Simulation summary

When Sc₅Hf₆N₁₂ in C2/m, No. 12 is calculated with r²SCAN, the bulk modulus is 235 GPa.

We ran r²SCAN on Y₂GaGe in Cmcm, No. 63 and found that its net moment is 0.00 μB/atom.

When KCuZrSeS₂ in Cmcm, No. 63 is calculated with r²SCAN, the net moment is 0.00 μB/atom.

We ran r2SCAN+rVV10 on Gd₅IrTe₄ in I4/m, No. 87 and found that its energy of formation is -1.47 eV/atom.

We ran r²SCAN on Cs₂Cu₃Se₄ in C2/m, No. 12 and found that its density is 5.35 g/cm³, its energy above competing phases is 70 meV/atom, its cohesive energy is 3.20 eV/atom and its states at Fermi level is 0.83 per eV per atom.

We ran r²SCAN on Cr₂FeC₂ in Cmcm, No. 63 and found that its energy of formation is 0.15 eV/atom.

When Ba₂VAs₃ in Pnma, No. 62 is calculated with r²SCAN, the net moment is 0.00 μB/atom.

When the (210) surface plane of Cd₃ZnTe₂Se₂ in Pmn2₁, No. 31 is calculated with r2SCAN+rVV10, the ionization energy is 5.72 eV.